NH<sub>2</sub> adsorbed on the Rh (111) facet by r²SCAN+rVV10//rev-vdW-DF2 (remark: the same calculation in rev-vdW-DF2 missed its lab check; the slab's lower magnetic state isn't used) -> formation energy ΔE<sub>f</sub> with respect to gaseous NH<sub>3</sub> and H<sub>2</sub> -0.57 eV
CH<sub>3</sub>C(CH)CHC(CH<sub>2</sub>)CH<sub>3</sub> adsorbed on the Ru (0001) facet by r²SCAN+rVV10//rev-vdW-DF2 (remark: the same calculation in rev-vdW-DF2 missed its lab check) -> formation energy ΔE<sub>f</sub> with respect to gaseous CH<sub>4</sub> and H<sub>2</sub> 4.57 eV
cyclo[CCHCHCHCH] adsorbed on Mo(111) by optB88-vdW//rev-vdW-DF2 (remark: the same calculation in rev-vdW-DF2 missed its lab check) -> formation energy ΔE<sub>f</sub> with respect to gaseous CH<sub>4</sub> and H<sub>2</sub> 4.19 eV
interstitial F in amorphous InGaZnO4 of low density (5.53 g/cm³), at a site where it rests at charge -1 as a fluoride ion, with F bonded to Zn at 1.99 Å, In at 2.22 Å, Zn at 2.25 Å, In at 2.52 Å, Fermi level at the conduction band minimum, against ½F2 by HSE06 hybrid DFT (remark: a learned potential made the glass; not checked against measurements; one site in one model) -> ΔE<sub>f</sub> (charge -1) -3.31 eV
acac adsorbed on Ni(111), acac: acetylacetonate by r²SCAN+rVV10//rev-vdW-DF2 (remark: the same calculation in rev-vdW-DF2 missed its lab check) -> formation energy relative to CH<sub>4</sub>(g), H<sub>2</sub>O(g) and H<sub>2</sub>(g) 4.37 eV
substitutional nitrogen impurity (N_O) in amorphous In-Ga-Zn-O of composition In:Ga:Zn = 2:1:1, O site, bond lengths before defect formation: 1.84 Å to Ga, 1.86 Å to Zn, 2.14 Å to In, ε<sub>F</sub> at CBM, vs. ½N<sub>2</sub> and ½O<sub>2</sub> by DD-PBE0 (remark: a learned potential made the glass; not checked against measurements, and a related check on crystals missed; one site in one model) -> ΔE<sub>f</sub> (charge -1) 3.35 eV
CCHCHCC adsorbed on the Ir (211) facet by r²SCAN+rVV10//rev-vdW-DF2 (remark: the same calculation in rev-vdW-DF2 missed its lab check) -> formation energy ΔE<sub>f</sub> with respect to gaseous CH<sub>4</sub> and H<sub>2</sub> 5.47 eV
N-doped amorphous In-Ga-O (one N_O, In:Ga = 3:1), on a threefold O site with Ga (1.81, 1.99 Å) and In (2.10 Å) neighbors in the defect-free host, Fermi energy at the conduction band edge, with respect to ½N<sub>2</sub> and ½O<sub>2</sub> by DD-PBE0 (remark: a learned potential made the glass; not checked against measurements, and a related check on crystals missed; one site in one model; includes a lasting rearrangement of the glass) -> ΔE<sub>f</sub> (charge -1) 3.66 eV